Simulation summary

Within r2SCAN+rVV10, P63/mmc MoSe2(0001) on R-3m MgAl2Se4(0001) is found to have a work of interfacial separation of 0.24 J/m2, a shortest nearest-neighbor distance across the interface of 3.67 Å and a potential step due to the interface dipole of 0.10 eV.
Within r2SCAN+rVV10, a Re(10-10)/InGaP2(001) [zincblende (100)] stack (remark: this method failed a lab check: work of separation) is found to have a work of interfacial separation of 2.98 J/m2.
a SrBi2O4(100)/Ta3N5(001) stack was studied in r2SCAN+rVV10, where its work of interfacial separation equals 1.15 J/m2, its shortest nearest-neighbor distance across the interface equals 1.97 Å and its potential step due to the interface dipole equals -2.09 eV.
the amorphous-SiO2/mostly crystalline HfO2 interface with an oxide layer of Sm at a dose of 10.9×10¹⁴ cations per cm² was studied in r²SCAN (remark: a learned potential made the glass; this method failed its lab check), where its ΔVth equals -0.687 V, its added thickness equals 4.173 Å and its energy per cation with respect to the bulk crystalline oxide equals -0.146 eV.
a hexagonal CuAlO2(10-10)/RuP2(101) stack was studied in r2SCAN+rVV10, where its work of interfacial separation equals 1.01 J/m2, its shortest nearest-neighbor distance across the interface equals 1.70 Å and its potential step due to the interface dipole equals -1.06 eV.
the β-Al1.25In0.5Ga0.25O3/β-AlGaO3 heterojunction, coherently strained to (001)-oriented β-Ga2O3 was studied in a dielectric-dependent hybrid + SOC (remark: this method failed a lab check: barrier for holes), where its hole barrier from the first layer into the second layer equals 0.003 eV.
Within r2SCAN+rVV10 with HSE06 band edges, the Gd2O3(110)/MgF2(100) heterojunction (remark: 4f levels left out) is found to have a hole barrier from the film into the substrate of 3.83 eV and an electron barrier from the substrate into the film of -0.41 eV.
P42/mnm MgTa2O6(100) on Pnma GeSe(100) was studied in r2SCAN+rVV10 with HSE06 band edges, where its hole barrier from the film into the substrate equals -3.95 eV and its electron barrier from the substrate into the film equals -0.84 eV.
a ZrRuSi contact to GaN(0001) was studied in r²SCAN, where its interface energy equals 0.35 J/m2.
Si0.8La0.2O1.9 on a Ge substrate was studied in dielectric-dependent PBE0 (remark: a learned potential made the glass; this method failed its lab check), where its theoretical gate dielectric bandgap equals 8.169 eV.
Within r2SCAN with HSE06 band edges, a Ni3Ca/Al2O3 stack (remark: a learned potential made the glass; doubtful) is found to have a φBp of 4.883 eV.
β-In0.25Ga1.75O3/β-AlIn0.5Ga0.5O3 on β-Ga2O3(−201) was studied in a dielectric-dependent hybrid + SOC (remark: this method failed a lab check: barrier for holes), where its hole barrier from the first layer into the second layer equals -0.072 eV.
Within r2SCAN with hybrid band edges, PrO1.29N0.14 on a 4H-SiC substrate (remark: a learned potential made the glass; 4f levels left out) is found to have a valence band discontinuity (barrier for holes) of 0.876 eV.
an YOF(01-12)/WSi2(110) stack was studied in r2SCAN+rVV10 (remark: this method missed its lab check), where its bulk static εzz of the film material (z along the film normal) equals 12.1 and its electronic contribution to the film material's bulk dielectric constant along the normal equals 3.31.
Within r2SCAN+rVV10, a monoclinic MoO2(010)/LaGaO3(110) stack (remark: this method failed a lab check: work of separation) is found to have a work of interfacial separation of 1.59 J/m2.
F-43m SiGe(110) on P-4m2 Ga2AsP(100) [zincblende (110)] was studied in r2SCAN+rVV10, where its work of separation (WoS) equals 2.55 J/m2, its distance between the closest film and substrate atoms equals 2.29 Å and its interface dipole barrier equals 0.17 eV.
Within a dielectric-dependent hybrid + SOC, the Ba0.5Sr0.5Hf0.25Ge0.75O3/K0.5Ag0.5TaO3 heterojunction, coherently strained to (001)-oriented GdScO3 (remark: this method failed a lab check: barrier for electrons) is found to have an electron barrier from the first layer into the second layer of -0.407 eV.
the Nb2O5(111)/Fe(110) interface was studied in r2SCAN+rVV10 with HSE06 band edges, where its φBn equals 0.42 eV.
Within r2SCAN+rVV10, a Bi2Te2Se(0001)/cubic LaAlO3(110) stack is found to have a work of interfacial separation of 0.37 J/m2, a shortest nearest-neighbor distance across the interface of 3.21 Å and a potential step due to the interface dipole of 0.01 eV.
Within r²SCAN, a ZrIr3 contact to AlP(001) is found to have an interface energy of 0.41 J/m2.
Within r2SCAN+rVV10, an As(0001)/Pd2B(010) stack is found to have a work of interfacial separation of 1.25 J/m2, a shortest nearest-neighbor distance across the interface of 2.42 Å and a CPD of -0.21 eV.
Within r²SCAN, a Hf5Ga3 contact to In2AsP(001) is found to have an interface energy of -0.25 J/m2.
Within r2SCAN+rVV10, a V6Si5(010)/Na2HgO2(001) stack (remark: this method failed a lab check: work of separation) is found to have a work of interfacial separation of 2.19 J/m2.
Within r2SCAN+rVV10, a RuSi(100)/MgTa2O6(100) stack is found to have a work of interfacial separation of 1.10 J/m2, a shortest nearest-neighbor distance across the interface of 1.74 Å and a potential step due to the interface dipole of -0.95 eV.